[HSE06 on r2SCAN geometries] amorphous indium gallium zinc oxide with an atomic ratio of In:Ga:Zn = 3:1:1, Ga atom (bonded to 4 O at 1.81 to 1.90 Å) (the lower in coupling of 2 such), no defects, quench #6 (remark: such values missed their lab check; a learned potential made the glass): nuclear quadrupole coupling constant C_Q of ⁷¹Ga = -22.7 MHz